{"compound": "GeTe", "space_group": "Pnma", "system": "neutral Te vacancy, Te-rich", "method": "r²SCAN+rVV10", "formation energy [eV]": 1.83}
{"compound": "FeRh4CuIn2", "space_group": "P4/mmm, #123", "system": "neutral Rh vacancy defect, Rh-rich", "method": "r2SCAN", "formation energy [eV]": 0.88}
{"compound": "LaNiSn", "space_group": "Pnma, #62", "system": "neutral Ni vacancy defect, Ni-rich", "method": "r2SCAN", "formation energy [eV]": 0.77}
{"compound": "Heusler Ni2ZrSn", "system": "neutral Zr vacancy defect, Zr-rich", "method": "r2SCAN", "formation energy [eV]": 1.79}